| crystal | space group | case | functional | remark | result |
|---|---|---|---|---|---|
| zb-GaN:Sr,Ge with Sr on 25% and Ge on 25% of cation sites | - | stress-free, one quasi-random Ga24Sr12Ge12N48 cell | HSE06 on r2SCAN+rVV10 geometries | not checked against measurements | energy relative to the wurtzite phase 97.6 meV per formula unit |
| the reaction WCl6(g) + 3/2 CH3OH(g) → W(s) + 3/2 CO(g) + 6 HCl(g) | - | - | ωB97M-V with measured sublimation enthalpies | this method missed its lab check | reaction enthalpy at 298 K 1.03 eV |
| SiCl<sub>4</sub>(ads) → SiCl<sub>3</sub>(ads) + Cl(ads) on Si-terminated CoSi<sub>2</sub>(111), CH<sub>2</sub>CHCH<sub>2</sub>-precovered at 6.3 nm⁻² | - | 1.12 nm² cell | rev-vdW-DF2 | this method missed its lab check on clean surfaces' barriers; the barrier may be too high, as the path starts above the reactants' lowest state; the surface itself rearranges; the layer rearranges into a higher form than its reference, and a lower one may exist; the search may have missed a lower arrangement of the layer; the barrier may be too low, as DFT didn't follow the whole path | energy of the transition state relative to the gas-phase reactant 1.97 eV |
| NH<sub>2</sub> adsorbed on the clean Re(0001) surface | - | coverage 0.95 per nm², intact | r2SCAN+rVV10 | - | net Bader charge on the adsorbate -0.46 e; work function change on adsorption -0.44 eV; magnitude of the adsorbate's Hirshfeld spin moment 0.00 μB |
| one argon atom introduced into the amorphous Ta<sub>4</sub>N<sub>5</sub> structure | - | in one cell, at the most stable site, with nearby atoms Ta 2.64, N 2.76, Ta 2.95, N 2.96, N 3.03, N 3.03, Ta 3.23, Ta 3.37 Å away | r2SCAN | a most stable site has a host atom moved to another place, and a lower one may have been missed; a learned potential made the glass | vibrational frequency of Ar in the fixed host (lowest of three modes) 137 cm⁻¹; vibrational frequency of Ar in the fixed host (middle of three modes) 170 cm⁻¹; vibrational frequency of Ar in the fixed host (highest of three modes) 244 cm⁻¹ |
| amorphous indium-zinc oxide (1:2 In:Zn) | - | O atom (neighbours Zn at 1.97 Å (which has 4 O), In at 2.07 Å (5 O), Zn at 2.10 Å (5 O), Zn at 2.41 Å (4 O); 2.37 Å from the defect) at an O vacancy (charge +2; the missing O was bonded to 2 In and 2 Zn; nearest metals Zn at 2.3 Å, Zn at 2.3 Å, In at 2.7 Å, In at 3.0 Å and Zn at 3.0 Å), 1 eV broadening, energy scale calibrated to ZnO's measured peak | r2SCAN with a full core hole | such values missed their lab check; a learned potential made the glass | onset of the O K-edge absorption (where the cross-section reaches 0.25 Mb) 531.29 eV; centroid of the O K-edge absorption (over 528 to 548 eV) 538.23 eV; peak energy of the O K-edge absorption (1st of 3 peaks) 533.1 eV; peak energy of the O K-edge absorption (2nd of 3 peaks) 537.9 eV; peak energy of the O K-edge absorption (3rd of 3 peaks) 541.2 eV |
| bulk BP (F-43m) in which C substitutes for 6.25% of the B (N_C = 2.7×10²¹ cm⁻³) | - | periodic array of neutral dopants, at the undoped r2SCAN lattice, no spin-orbit coupling | TASK on r2SCAN geometries | not checked against measurements | number of free electrons per dopant 1 |
| cubic yttrium oxide | - | point defect Sb<sub>Y</sub>, on the Y site with 6 O neighbours at a mean 2.28 Å, net spin 1 μB at charge +1 and 0 μB at charge 0 | HISS | one charge is never the lowest (negative U); the host also self-traps holes; such barriers missed their lab check, and real ones can be far lower | classical capture barrier from the configuration-coordinate curves (hole capture at charge 0) 0.63 eV; Marcus capture barrier (hole capture at charge 0) 0.43 eV |
| (101) face of low cristobalite (SiO<sub>2</sub>) bearing 4.9 F atoms per nm² | - | etch step (*O)3SiF + CF3(g) → (*O)2SiF(CF3) + *O• (CF3• breaking the Si-O back bond, from the Si side), 1.63 nm² cell | rev-vdW-DF2//r2SCAN+rVV10 | r2SCAN+rVV10 missed its lab check on barriers; a lower path may exist; semilocal DFT tends to lower or remove radicals' barriers | activation barrier (from the adsorbed state) 2.30 eV; transition-state energy (relative to the separated reactants) 2.15 eV; reverse barrier 0.03 eV; overall barrier (largest rise from any state to a later one) 2.30 eV |
| O vacancy holding one H in amorphous In-W oxide (In:W = 14:1) | - | 10 sampled sites that can trap electrons, Fermi level at the conduction band minimum | HSE06 | a learned potential made the glass; not checked against measurements; single trapped electrons weren't searched, and may be lower in hybrids | share of sites whose stable charge is +1 100 % |
| the aqueous cleavage of the Si-Si bond of SiH2-Si on an edge of a ten-atom cage cut from silicon and capped with H, as on a (100) face (a cluster model of silicon) by water (helped by NH3) | - | 3 further explicit waters, etchant at 1 mol/L, direct path with no adduct | ωB97M-V/SMD//B3LYP-D4 | this method missed its lab check | Gibbs energy of the reactant complex relative to the separated reactants (25 °C) 27.7 kJ/mol; Gibbs energy of the first transition state relative to the separated reactants (Si-O forms, Si-Si breaks and H transfer, 25 °C) 74.1 kJ/mol; Gibbs energy of the intermediate relative to the separated reactants (with the bond broken and a new group on the center, 25 °C) 55.7 kJ/mol; Gibbs energy of the second transition state relative to the separated reactants (H transfer, 25 °C) 70.0 kJ/mol; Gibbs energy of the product complex relative to the separated reactants (25 °C) -22.7 kJ/mol |
| Dy2O3 | Ia-3 | Be on Dy's site, on the 8a site with 6 O neighbours at a mean 2.28 Å, with the pure elements as reservoirs | rev-vdW-DF2 with HSE06 band edges | the guest's 4f shell is frozen; not checked against measurements | formation energy with Fermi level in mid gap 5.05 eV; most stable charge with Fermi level in mid gap -1 e |
| monoclinic hafnium oxide | P2<sub>1</sub>/c | point defect As<sub>i</sub>, charge +3 | HSE06 | - | distance from As to O (the nearest O) 1.74 Å; stretching force constant between As and O (the nearest O) 23.6 eV/Å²; distance from As to O (the 2nd nearest O) 1.77 Å; stretching force constant between As and O (the 2nd nearest O) 18.5 eV/Å²; distance from As to O (the 3rd nearest O) 1.78 Å; stretching force constant between As and O (the 3rd nearest O) 16.4 eV/Å² |
| monoclinic zirconia | - | Ta<sub>Zr</sub>-Ge<sub>Zr</sub> pair, in its lowest form at each charge | HSE06 | not checked against measurements | change in formation energy at a hydrostatic volume change of -1.5% (charge +1, Fermi level at the valence band top) -153 meV; change in formation energy at a hydrostatic volume change of +1.5% (charge +1, Fermi level at the valence band top) 129 meV; change in formation energy at -2% biaxial strain in the (001) plane (charge +1, Fermi level at the valence band top) -710 meV; change in formation energy at +2% biaxial strain in the (001) plane (charge +1, Fermi level at the valence band top) 476 meV; change in formation energy at -1% strain under uniaxial stress along [100] (charge +1, Fermi level at the valence band top) -94 meV; change in formation energy at +1% strain under uniaxial stress along [100] (charge +1, Fermi level at the valence band top) 97 meV |
| anatase titanium dioxide | - | F<sub>O</sub>-Al<sub>Ti</sub> pair, charge +1, spin 1/2, about C1 symmetry, nucleus: O with 1 Al at 1.94 Å and 2 Ti at 2.07 to 2.28 Å, with the most spin | DD-PBE0 on HSE06 geometries | a lower, rearranged state exists | isotropic ¹⁷O hyperfine coupling a -43.3 MHz; axial ¹⁷O hyperfine coupling b (A∥ = a + 2b) -126 MHz; quadrupole coupling eQVzz/h of ¹⁷O -14.0 MHz; net spin on the atom (in its Voronoi cell) 0.854 electrons |
| germanium | - | point defect Co<sub>Ge</sub>, at the measured lattice, charge 0, spin 1/2, about C3v symmetry, nucleus: Co with 4 Ge at 2.35 to 2.38 Å, part of the defect and with the most spin | HSE06 | may be spin-contaminated | net spin on the atom (in its Voronoi cell) 2.160 electrons; net s spin on the atom (in its PAW sphere) 0.017 electrons; net p spin on the atom (in its PAW sphere) 0.011 electrons; net d spin on the atom (in its PAW sphere) 2.039 electrons |